perovskite-type CaTiO3 co-doped on the Ti sublattice with 1 Sc and 1 Ta per 8 formula units, most favorable arrangement found, cell and ions relaxed, space group P1, pseudo-cubic axes with a ≤ b ≤ c, monodomain fixed-strain response at 0 K; PBEsol (remark: the same calculation in r2SCAN+rVV10 missed its lab check; functionals disagree on how polar it is; the cell is polar, so this may be a frozen ferroelectric's response; r2SCAN+rVV10 overestimates undoped CaTiO3's permittivity); middle principal static permittivity: 109; highest principal static permittivity: 154